Relaxed structures from a DFT study of these cases:
- a Ga vacancy with added 3 H near the interface of amorphous Al2O3 on amorphous InGaZnO4
- a Ga vacancy near the interface of amorphous Al2O3 on amorphous InGaZnO4

They can include metastable forms and reference structures, such as a clean host or a free molecule. Learned potentials proposed many of the starting structures, and made any amorphous part.

A periodic cell (Al52Ga19H3In20O158Zn20, charge +1, net moment 1 μB), relaxed in r2SCAN:
272
Lattice="11 0 0 0 11 0 0 0 25.6374" pbc="T T T"
O 7.59 9.481 0.226
O 0.288 9.917 0.249
Ga 8.3 3.746 0.314
In 2.58 3.94 0.492
Zn 6.948 0.247 0.694
Zn 3.563 0.526 0.679
O 5.713 7.177 0.661
Ga 5.697 5.291 1.089
O 8.97 5.326 1.087
In 10.948 6.145 1.148
In 3.581 7.504 1.096
O 1.395 7.715 1.131
In 9.421 9.091 1.068
O 5.866 3.221 1.185
O 3.843 5.374 1.322
O 3.081 2.189 1.635
O 9.076 2.658 1.616
Zn 10.979 2.888 1.643
O 3.35 9.804 1.607
O 0.403 0.969 1.756
Zn 1.472 9.633 1.853
O 0.919 4.475 2.164
O 5.824 0.284 2.354
O 9.635 7.531 2.542
O 8.796 10.589 2.494
Ga 5.798 2.111 2.588
O 6.389 5.54 2.889
Zn 8.442 5.802 2.942
Ga 10.368 0.304 3.111
O 4.282 7.68 3.112
Ga 2.822 2.008 3.428
Zn 8.829 2.854 3.512
O 0.394 9.72 3.498
In 4.273 9.871 3.507
O 1.053 6.729 3.712
O 7.141 2.082 3.864
O 4.573 2.68 3.885
Ga 1.321 4.882 3.942
Zn 4.971 4.681 3.987
Ga 10.721 7.976 3.981
O 2.886 0.348 4.166
In 7.37 10.905 4.157
O 1.615 3.009 4.349
O 9.33 4.535 4.255
Zn 2.864 7.129 4.317
In 6.018 7.301 4.321
O 6.035 9.355 4.436
O 10.075 1.447 4.522
O 3.186 5.191 4.572
O 7.914 6.903 5.045
Zn 1.589 10.149 5.036
O 2.979 8.832 5.18
Ga 5.658 2.394 5.509
Zn 0.025 2.951 5.606
O 6.123 4.201 5.584
O 8.732 10.071 5.553
O 10.669 8.152 5.783
O 6.409 0.802 5.904
O 0.786 4.902 5.853
In 8.276 4.997 5.963
O 5.039 6.809 6.177
In 2.687 4.021 6.321
O 4.013 2.339 6.542
In 9.727 0.523 6.595
Zn 0.301 6.539 6.712
In 8.65 8.248 6.656
O 0.813 10.729 6.745
Zn 2.6 0.892 7.037
O 9.631 2.614 7.029
In 3.904 8.299 7.009
O 1.378 2.51 7.123
Zn 5.666 5.357 7.358
O 9.439 6.289 7.352
O 4.051 10.399 7.354
O 1.782 7.645 7.631
In 6.258 10.83 7.703
O 7.438 4.524 7.823
O 6.915 8.787 7.808
Ga 0.773 9.22 7.846
O 3.888 4.523 8.035
O 8.28 0.43 8.193
O 5.984 2.007 8.489
Ga 4.249 2.631 8.454
In 8.014 2.601 8.515
O 10.052 8.973 8.488
In 0.17 2.934 8.777
Zn 8.69 5.514 9.004
O 3.087 1.195 9.061
O 4.195 8.403 9.188
Ga 3.715 10.292 9.251
O 5.76 6.011 9.376
O 1.847 9.706 9.384
O 10.617 1.054 9.572
O 9.453 3.817 9.643
Zn 2.238 7.574 9.637
In 6.32 7.989 9.679
O 5.437 10.814 9.832
Ga 4.202 5.196 9.852
O 1.646 3.792 9.96
Zn 1.3 0.412 10.093
Ga 10.016 7.978 10.079
O 8.386 7.055 10.175
In 8.893 10.903 10.163
O 4.433 3.334 10.304
O 0.437 6.899 10.334
Zn 5.879 1.723 10.528
O 7.857 1.718 10.604
O 3.037 6.233 10.779
O 7.05 9.689 10.845
Ga 2.799 2.857 11.135
O 9.951 9.44 11.264
In 1.164 5.261 11.498
H 3.838 8.742 11.471
O 2.042 1.276 11.613
In 9.182 2.875 11.691
O 3.639 9.626 11.817
Zn 7.995 6.402 12
Zn 5.565 10.396 12.102
O 5.212 1.294 12.283
O 10.926 3.695 12.263
O 6.118 7.452 12.269
O 8.111 4.589 12.377
O 2.798 4.081 12.493
H 5.239 7.092 12.472
O 10.088 1.047 12.762
H 3.227 6.749 12.766
Ga 0.917 1.22 13.045
Ga 9.981 9.066 13.078
O 8.536 7.84 13.249
Ga 2.476 9.192 13.291
O 3.463 7.458 13.384
O 0.72 8.328 13.365
O 0.691 5.632 13.59
Ga 5.981 2.082 13.686
O 7.819 2.253 13.783
Zn 3.969 4.285 13.88
Ga 6.835 8.284 13.857
O 1.649 10.765 13.909
O 5.857 3.906 13.96
Al 0.112 4.025 14.042
Al 7.788 4.113 14.04
O 6.36 10.065 13.973
O 1.017 2.512 14.303
Al 0.715 7.023 14.585
O 9.621 9.971 14.624
In 9.328 1.08 14.784
O 9.484 3.879 14.834
O 7.513 5.633 15.003
O 3.236 9.226 15.059
O 5.371 1.422 15.349
O 4.15 5.703 15.342
Al 3.729 7.507 15.329
O 5.779 7.576 15.282
O 10.296 7.246 15.589
Al 6.229 10.869 15.576
O 3.174 3.434 15.716
O 2.042 6.806 15.677
Al 2.062 10.431 15.661
Al 5.87 5.693 15.806
O 0.75 4.28 16.034
Al 8.739 6.485 16.015
Al 1.417 2.512 16.053
Al 2.456 5.087 16.106
Al 9.917 8.978 16.082
O 7.843 0.309 16.177
O 2.318 1.027 16.286
O 8.242 8.229 16.318
O 10.572 1.897 16.439
Al 4.665 2.725 16.413
O 0.577 9.649 16.354
Al 9.83 3.579 16.658
O 5.802 4.085 16.723
O 5.595 9.733 16.759
Al 6.578 8.196 16.945
O 8.106 2.811 17.223
O 8.966 5.152 17.178
O 3.994 7.665 17.294
O 6.681 6.359 17.383
Al 7.314 4.339 17.621
O 2.8 10.171 17.645
Al 7.913 1.143 17.745
Al 4.26 9.313 17.839
O 4.329 1.96 17.932
O 2.557 5.222 17.859
O 1.582 2.602 18.023
Al 2.673 1.066 18.139
Al 1.052 9.585 18.07
Al 2.789 6.884 18.363
O 10.354 3.517 18.48
O 10.224 9.097 18.5
O 6.509 0.53 18.633
Al 10.918 1.792 18.627
O 1.424 7.953 18.568
O 9.358 0.799 18.708
Al 1.188 4.309 18.656
O 6.792 8.497 18.709
O 0.929 0.217 18.797
O 0.151 5.752 18.871
Al 9.492 5.05 19.219
Al 7.242 6.777 19.158
O 7.514 4.736 19.333
O 8.981 6.84 19.326
Al 10.735 7.441 19.266
Al 5.154 1.514 19.476
O 4.588 9.34 19.624
Al 9.505 10.293 19.628
Al 6.414 9.966 19.795
O 3.374 0.886 19.872
O 3.499 6.732 19.968
O 0.482 1.922 20.419
O 1.903 4.245 20.351
O 5.986 6.384 20.354
O 6.023 2.801 20.453
O 8.027 10.182 20.503
Al 1.009 0.203 20.702
Al 6.183 4.619 20.8
Al 4.881 7.758 20.762
O 2.099 9.762 20.832
O 5.598 0.35 20.874
O 9.808 4.711 20.942
Al 3.791 10.472 20.948
O 0.145 7.481 20.993
Al 2.979 5.47 21.081
O 10.482 10.363 21.051
O 6.238 8.781 21.449
Al 1.315 2.995 21.483
O 4.407 4.564 21.639
Al 6.626 1.658 21.826
Al 0.084 5.791 21.824
Al 1.694 8.182 21.776
O 3.643 8.26 22.012
Al 7.621 9.622 22.136
O 8.293 2.34 22.25
O 1.853 6.285 22.168
O 7.218 4.856 22.306
Al 8.903 4.197 22.394
O 1.022 0.483 22.511
O 2.714 2.456 22.497
O 0.453 3.972 22.642
O 3.892 10.938 22.757
Al 4.165 3.364 22.923
Al 10.633 10.249 22.857
O 7.007 0.102 23.007
O 9.09 9.08 22.98
O 5.633 2.396 23.129
O 9.805 5.949 23.087
Al 2.488 0.853 23.307
O 0.796 8.873 23.272
O 5.046 6.441 23.584
Al 4.163 7.909 23.646
Al 6.598 5.757 23.715
Al 5.37 10.829 23.75
Al 9.292 7.468 23.767
Al 8.726 1.724 23.875
O 10.025 0.534 24.177
O 9.33 3.545 24.209
O 7.596 7.167 24.2
Al 0.116 3.931 24.338
O 5.381 9.122 24.255
O 4.074 3.471 24.689
O 2.846 8.047 24.775
O 2.158 0.527 24.965
Al 5.73 2.644 25.028
Al 1.062 8.403 25.016
O 6.698 4.601 25.098
O 5.211 0.81 25.235
O 7.519 1.951 25.18
O 1.009 5.152 25.208
O 10.28 7.673 25.229
Al 6.573 8.219 25.215
O 0.598 2.575 25.355
Al 0.456 0.743 25.514

A periodic cell (Al52Ga19H3In20O158Zn20, charge +2), relaxed in r2SCAN:
272
Lattice="11 0 0 0 11 0 0 0 25.6374" pbc="T T T"
O 7.591 9.483 0.228
O 0.284 9.914 0.25
Ga 8.309 3.739 0.302
In 2.592 3.942 0.494
Zn 6.946 0.248 0.678
Zn 3.559 0.518 0.662
O 5.715 7.185 0.658
Ga 5.709 5.3 1.077
O 8.987 5.314 1.079
In 10.958 6.14 1.137
In 3.591 7.508 1.09
O 1.402 7.712 1.133
In 9.421 9.083 1.061
O 5.867 3.224 1.175
O 3.855 5.376 1.338
O 3.099 2.181 1.634
O 9.083 2.648 1.61
Zn 10.985 2.889 1.629
O 3.347 9.813 1.621
O 0.42 0.969 1.753
Zn 1.47 9.628 1.843
O 0.93 4.469 2.164
O 5.834 0.272 2.363
O 9.632 7.527 2.541
O 8.801 10.582 2.5
Ga 5.784 2.105 2.564
O 6.406 5.557 2.88
Zn 8.452 5.795 2.922
Ga 10.373 0.31 3.095
O 4.312 7.696 3.11
Ga 2.831 1.999 3.422
Zn 8.826 2.865 3.498
O 0.389 9.717 3.492
In 4.285 9.88 3.508
O 1.049 6.723 3.715
O 7.132 2.096 3.839
O 4.579 2.688 3.879
Zn 4.976 4.695 3.948
Ga 1.327 4.878 3.939
Ga 10.718 7.972 3.976
In 7.386 10.911 4.141
O 2.914 0.362 4.218
O 9.336 4.537 4.252
Zn 2.867 7.127 4.269
In 6.039 7.32 4.325
O 1.635 3.004 4.351
O 10.08 1.445 4.517
O 6.026 9.387 4.506
O 3.197 5.194 4.561
Zn 1.584 10.141 5.01
O 7.928 6.916 5.058
O 2.967 8.82 5.161
Ga 5.708 2.413 5.466
Zn 0.046 2.949 5.598
O 6.136 4.225 5.562
O 8.713 10.07 5.586
O 10.678 8.148 5.785
O 6.561 0.888 5.934
O 0.803 4.884 5.856
In 8.279 5.002 5.955
O 5.071 6.803 6.183
In 2.723 3.988 6.287
O 4.084 2.314 6.541
In 9.762 0.528 6.565
Zn 0.307 6.521 6.696
In 8.675 8.235 6.659
O 0.844 10.725 6.729
Zn 2.663 0.875 6.97
O 9.67 2.615 7.035
In 3.88 8.264 6.965
O 1.434 2.492 7.121
Zn 5.658 5.315 7.338
O 4.164 10.366 7.313
O 9.448 6.279 7.371
O 1.772 7.631 7.618
In 6.36 10.772 7.616
O 7.441 4.491 7.813
Ga 0.778 9.218 7.828
O 6.976 8.761 7.86
O 3.89 4.477 8.022
O 8.356 0.417 8.215
Ga 4.294 2.595 8.459
In 8.024 2.579 8.497
O 10.065 9.002 8.507
O 6.007 1.915 8.576
In 0.204 2.993 8.744
O 3.187 1.107 9.034
Zn 8.679 5.491 9.008
O 4.183 8.364 9.138
Ga 3.748 10.227 9.174
O 5.732 5.919 9.373
O 1.87 9.692 9.353
O 10.794 1.084 9.508
O 9.453 3.796 9.646
Zn 2.197 7.569 9.619
In 6.263 7.871 9.637
Ga 4.139 5.159 9.834
O 5.572 10.702 9.829
O 1.662 3.82 9.973
In 9.152 0.005 10.129
Zn 1.48 0.463 10.05
Ga 9.964 7.972 10.068
O 8.328 7.054 10.173
O 4.421 3.311 10.311
O 0.391 6.91 10.341
Zn 5.938 1.696 10.584
O 7.92 1.658 10.617
O 6.258 9.758 10.739
O 3.006 6.24 10.752
Ga 2.801 2.911 11.188
O 9.796 9.414 11.276
In 1.13 5.286 11.514
H 3.784 8.754 11.492
O 2.095 1.304 11.635
In 9.178 2.891 11.714
O 3.517 9.632 11.811
Zn 7.982 6.415 12.026
O 5.208 1.295 12.302
O 10.943 3.671 12.27
O 6.149 7.476 12.309
O 8.114 4.6 12.383
Zn 5.27 10.382 12.441
O 2.792 4.15 12.521
H 5.254 7.141 12.489
O 10.092 1.009 12.721
H 3.226 6.737 12.775
Ga 0.915 1.223 13.026
Ga 9.945 9.092 13.113
O 8.541 7.839 13.282
Ga 2.395 9.159 13.305
O 3.464 7.466 13.369
O 0.666 8.321 13.368
O 0.604 5.654 13.582
Ga 5.997 2.087 13.707
O 7.835 2.255 13.764
Zn 3.984 4.3 13.9
Ga 6.858 8.268 13.928
O 1.627 10.765 13.902
O 5.868 3.906 13.956
Al 7.787 4.128 14.049
O 6.35 10.054 14.04
Al 0.106 4.027 14.059
O 0.998 2.498 14.301
Al 0.662 7.024 14.609
O 9.607 9.982 14.667
In 9.339 1.085 14.786
O 9.47 3.873 14.841
O 7.502 5.652 15.005
O 3.23 9.234 15.039
O 4.146 5.712 15.349
Al 3.719 7.515 15.331
O 5.755 7.581 15.307
O 5.371 1.427 15.357
O 2.031 6.808 15.647
Al 6.232 10.885 15.636
O 3.173 3.441 15.709
O 10.28 7.264 15.653
Al 2.064 10.446 15.653
Al 5.861 5.705 15.826
Al 1.412 2.516 16.05
O 0.751 4.287 16.001
Al 8.716 6.502 16.043
Al 2.45 5.094 16.099
O 7.848 0.327 16.194
Al 9.906 9 16.161
O 2.327 1.039 16.278
O 8.201 8.249 16.302
O 0.59 9.658 16.341
O 10.566 1.903 16.438
Al 4.656 2.735 16.42
Al 9.808 3.576 16.666
O 5.797 4.092 16.724
O 5.58 9.738 16.787
Al 6.557 8.2 16.969
O 8.097 2.819 17.233
O 8.954 5.152 17.182
O 3.973 7.672 17.295
O 6.679 6.363 17.393
Al 7.303 4.344 17.635
O 2.8 10.184 17.64
Al 7.912 1.155 17.764
O 2.544 5.23 17.85
O 4.326 1.969 17.935
Al 4.245 9.314 17.858
O 1.578 2.609 18.015
Al 2.673 1.075 18.137
Al 1.06 9.597 18.053
Al 2.775 6.887 18.37
O 10.194 9.104 18.428
O 10.352 3.521 18.477
O 6.503 0.536 18.634
Al 10.916 1.797 18.632
O 1.411 7.966 18.563
O 9.359 0.808 18.713
Al 1.186 4.312 18.66
O 6.786 8.496 18.724
O 0.924 0.22 18.79
O 0.149 5.756 18.86
Al 9.49 5.056 19.216
Al 7.239 6.778 19.175
O 7.51 4.747 19.343
O 8.981 6.85 19.316
Al 10.731 7.443 19.251
Al 5.149 1.52 19.481
O 4.583 9.343 19.633
Al 9.5 10.29 19.612
Al 6.409 9.97 19.804
O 3.371 0.89 19.871
O 3.492 6.736 19.968
O 1.903 4.247 20.349
O 0.483 1.922 20.415
O 5.979 6.388 20.365
O 6.02 2.807 20.453
O 8.029 10.183 20.499
Al 1.009 0.201 20.694
Al 6.178 4.622 20.809
Al 4.877 7.762 20.769
O 2.102 9.763 20.827
O 5.596 0.355 20.876
O 9.807 4.718 20.936
Al 3.788 10.477 20.95
O 0.144 7.486 20.979
O 10.489 10.343 21.029
Al 2.976 5.473 21.084
Al 1.313 2.996 21.48
O 6.236 8.789 21.453
O 4.404 4.567 21.644
Al 6.628 1.664 21.824
Al 0.081 5.797 21.817
Al 1.693 8.183 21.77
O 3.639 8.259 22.015
Al 7.624 9.626 22.134
O 8.295 2.344 22.244
O 1.846 6.289 22.165
O 7.219 4.856 22.308
Al 8.906 4.2 22.392
O 1.015 0.48 22.502
O 2.709 2.456 22.498
O 0.448 3.973 22.636
Al 10.632 10.243 22.844
O 3.889 10.941 22.756
Al 4.161 3.363 22.923
O 7.013 0.107 23.006
O 9.093 9.081 22.974
O 5.631 2.394 23.128
O 9.805 5.95 23.083
Al 2.48 0.85 23.3
O 0.796 8.871 23.267
O 5.049 6.448 23.59
Al 4.165 7.916 23.646
Al 6.602 5.763 23.713
Al 5.372 10.836 23.742
Al 9.296 7.469 23.762
Al 8.727 1.72 23.867
O 10.025 0.53 24.171
O 9.335 3.542 24.206
O 7.6 7.172 24.198
Al 0.122 3.927 24.333
O 5.382 9.13 24.253
O 4.077 3.474 24.689
O 2.849 8.056 24.778
O 2.153 0.517 24.957
Al 5.732 2.647 25.022
Al 1.064 8.404 25.01
O 6.705 4.608 25.099
O 5.214 0.81 25.235
O 7.521 1.953 25.176
O 1.021 5.145 25.206
O 10.286 7.669 25.226
Al 6.575 8.225 25.207
O 0.602 2.57 25.35
Al 0.453 0.739 25.504

A periodic cell (Al52Ga19H3In20O158Zn20), relaxed in r2SCAN:
272
Lattice="11 0 0 0 11 0 0 0 25.6374" pbc="T T T"
O 7.59 9.484 0.222
O 0.297 9.924 0.249
Ga 8.295 3.756 0.323
In 2.572 3.946 0.486
Zn 6.953 0.253 0.7
Zn 3.571 0.54 0.695
O 5.713 7.177 0.667
Ga 5.691 5.29 1.098
O 8.952 5.341 1.095
In 3.574 7.505 1.107
O 1.39 7.722 1.133
In 9.423 9.1 1.073
O 5.877 3.227 1.189
In 10.937 6.155 1.158
O 3.838 5.377 1.309
O 3.071 2.207 1.632
O 9.078 2.672 1.621
O 3.358 9.802 1.593
Zn 10.984 2.897 1.657
O 0.397 0.977 1.753
Zn 1.48 9.641 1.864
O 0.911 4.496 2.169
O 5.822 0.311 2.339
O 9.641 7.54 2.547
O 8.799 10.6 2.482
Ga 5.816 2.129 2.607
O 6.374 5.534 2.897
Zn 8.432 5.813 2.962
Ga 10.372 0.303 3.116
O 4.245 7.671 3.123
Ga 2.819 2.033 3.431
Zn 8.838 2.854 3.524
O 0.406 9.729 3.51
In 4.269 9.872 3.505
O 1.061 6.746 3.729
O 7.153 2.08 3.892
O 4.571 2.693 3.883
Zn 4.962 4.681 4.023
Ga 1.322 4.895 3.954
Ga 10.723 7.99 3.992
O 2.868 0.349 4.106
In 7.357 10.907 4.156
O 1.59 3.021 4.334
O 9.322 4.542 4.26
In 5.993 7.287 4.328
O 6.062 9.325 4.331
Zn 2.859 7.149 4.38
O 10.07 1.446 4.52
O 3.179 5.203 4.6
O 7.891 6.895 5.052
Zn 1.609 10.191 5.065
O 3.003 8.87 5.209
Ga 5.627 2.391 5.538
O 8.717 10.063 5.532
Zn 0.019 2.947 5.615
O 6.123 4.196 5.599
O 6.222 0.71 5.835
O 10.644 8.159 5.788
O 0.772 4.918 5.861
In 8.27 4.994 5.975
O 5.012 6.859 6.194
In 2.658 4.08 6.382
O 3.972 2.402 6.535
In 9.699 0.502 6.599
Zn 0.292 6.561 6.729
In 8.62 8.254 6.669
O 0.776 10.737 6.752
O 9.618 2.588 7.024
Zn 2.554 0.955 7.141
O 1.347 2.513 7.117
In 3.893 8.357 7.075
O 9.433 6.295 7.346
Zn 5.691 5.442 7.386
O 3.892 10.478 7.436
O 1.78 7.662 7.647
In 6.152 10.873 7.732
O 7.437 4.549 7.842
O 6.867 8.82 7.806
Ga 0.779 9.239 7.864
O 3.915 4.608 8.049
O 8.207 0.421 8.14
O 6.01 2.042 8.356
Ga 4.312 2.724 8.417
In 8.017 2.601 8.516
O 10.058 8.949 8.495
In 0.163 2.792 8.82
Zn 8.726 5.504 9.012
O 3.115 1.42 9.168
O 4.155 8.457 9.229
O 5.809 6.108 9.394
O 1.798 9.742 9.425
Ga 3.615 10.42 9.365
O 10.465 0.971 9.605
O 9.462 3.78 9.633
Zn 2.301 7.571 9.676
In 6.34 8.101 9.743
O 5.346 10.864 9.823
O 1.631 3.761 9.89
Ga 4.305 5.215 9.906
Ga 10.101 7.96 10.093
In 8.708 10.824 10.129
O 8.491 7.035 10.187
O 4.53 3.368 10.276
O 0.532 6.892 10.377
Zn 5.826 1.746 10.499
Zn 0.753 10.926 10.525
O 7.795 1.725 10.592
Ga 2.789 2.622 10.869
O 3.114 6.207 10.851
O 7.284 9.546 10.992
O 10.209 9.521 11.231
H 3.843 8.777 11.448
O 1.858 1.151 11.519
In 1.278 5.162 11.481
In 9.168 2.853 11.667
O 3.633 9.657 11.798
Zn 5.741 10.412 11.922
Zn 8.018 6.38 11.972
O 5.216 1.251 12.282
O 10.853 3.795 12.26
O 6.138 7.406 12.268
O 2.807 3.793 12.353
O 8.062 4.559 12.353
H 5.276 7.024 12.489
H 3.271 6.811 12.719
O 10.11 1.103 12.791
Ga 10.024 9.04 13.032
Ga 0.955 1.258 13.08
O 8.585 7.817 13.226
Ga 2.518 9.225 13.289
O 3.465 7.486 13.391
O 0.761 8.317 13.364
O 0.937 5.561 13.639
Ga 5.968 2.062 13.673
O 7.809 2.253 13.812
Zn 3.895 4.176 13.787
Ga 6.863 8.301 13.8
O 1.649 10.775 13.933
O 5.815 3.887 13.958
Al 0.106 4.046 14.017
Al 7.772 4.1 14.021
O 6.4 10.067 13.959
O 1.027 2.56 14.312
Al 0.789 7.004 14.562
O 9.634 9.961 14.565
In 9.325 1.068 14.779
O 9.495 3.935 14.825
O 7.503 5.611 14.987
O 3.246 9.234 15.073
O 4.133 5.688 15.281
Al 3.748 7.507 15.312
O 5.797 7.568 15.255
O 5.375 1.407 15.351
O 10.316 7.208 15.505
Al 6.245 10.857 15.556
O 3.164 3.425 15.707
O 2.058 6.837 15.732
Al 2.058 10.419 15.68
Al 5.851 5.673 15.761
Al 8.763 6.453 15.961
Al 9.93 8.941 15.986
Al 1.411 2.521 16.067
O 0.745 4.283 16.112
Al 2.467 5.093 16.088
O 7.859 0.296 16.177
O 2.296 1.023 16.294
O 8.277 8.195 16.305
O 10.565 1.903 16.422
Al 4.664 2.719 16.396
O 0.554 9.634 16.364
Al 9.844 3.593 16.65
O 5.791 4.083 16.712
O 5.614 9.725 16.746
Al 6.594 8.177 16.917
O 8.105 2.821 17.209
O 8.974 5.161 17.171
O 4.025 7.659 17.287
O 6.675 6.344 17.369
Al 7.31 4.357 17.598
O 2.795 10.16 17.641
Al 7.922 1.15 17.734
Al 4.27 9.312 17.817
O 4.325 1.956 17.922
O 2.582 5.216 17.85
O 1.579 2.594 18.037
Al 2.669 1.061 18.139
Al 1.034 9.575 18.084
Al 2.8 6.885 18.339
O 10.348 3.514 18.485
O 6.517 0.534 18.625
Al 10.92 1.797 18.644
Al 1.191 4.318 18.622
O 1.434 7.945 18.571
O 10.248 9.095 18.574
O 9.361 0.806 18.714
O 6.807 8.495 18.689
O 0.931 0.217 18.807
O 0.151 5.753 18.869
Al 7.245 6.774 19.14
Al 9.493 5.047 19.218
O 7.514 4.73 19.322
O 8.982 6.832 19.34
Al 10.737 7.439 19.28
Al 5.158 1.513 19.464
O 4.596 9.341 19.61
Al 9.509 10.304 19.645
Al 6.421 9.963 19.777
O 3.378 0.884 19.869
O 3.503 6.737 19.955
O 1.902 4.251 20.336
O 5.989 6.385 20.341
O 0.483 1.922 20.433
O 6.023 2.8 20.449
O 8.024 10.187 20.504
Al 1.012 0.204 20.714
Al 4.883 7.758 20.749
Al 6.188 4.62 20.785
O 2.101 9.762 20.837
O 5.6 0.348 20.865
O 9.811 4.706 20.946
Al 3.797 10.471 20.942
O 0.148 7.476 21.006
Al 2.981 5.473 21.062
O 10.476 10.386 21.075
O 6.24 8.777 21.441
Al 1.324 3.007 21.476
O 4.409 4.567 21.627
Al 6.623 1.656 21.823
Al 0.09 5.787 21.828
Al 1.698 8.181 21.779
O 3.649 8.259 22.009
Al 7.617 9.622 22.133
O 1.865 6.283 22.164
O 8.291 2.34 22.251
O 7.216 4.859 22.3
Al 8.898 4.198 22.392
O 1.034 0.48 22.524
O 2.721 2.461 22.49
O 0.468 3.981 22.645
O 3.897 10.94 22.755
Al 4.17 3.373 22.918
Al 10.636 10.255 22.87
O 7 0.1 23.003
O 9.086 9.083 22.983
O 5.637 2.404 23.126
O 9.808 5.951 23.09
Al 2.498 0.862 23.311
O 0.796 8.872 23.277
O 5.044 6.436 23.584
Al 4.162 7.904 23.645
Al 6.597 5.756 23.713
Al 9.291 7.471 23.768
Al 5.37 10.825 23.754
Al 8.73 1.734 23.879
O 10.027 0.541 24.182
O 9.329 3.551 24.205
O 7.594 7.166 24.2
Al 0.113 3.941 24.338
O 5.38 9.117 24.255
O 4.075 3.475 24.684
O 2.846 8.041 24.775
O 2.167 0.544 24.971
Al 5.732 2.65 25.028
Al 1.063 8.406 25.022
O 6.696 4.599 25.093
O 5.211 0.816 25.23
O 7.522 1.954 25.181
O 0.999 5.165 25.21
O 10.275 7.681 25.232
Al 6.573 8.218 25.22
O 0.597 2.587 25.356
Al 0.464 0.752 25.521
